Simulation summary

According to r²SCAN, Y₂SiGeO₇ in No. 8 (remark: doubtful: it includes the strain energy of another functional's geometry) has an energy of mixing from Y2Si2O7 and Y2Ge2O7 in the C2/m structure of 5.819 meV/atom.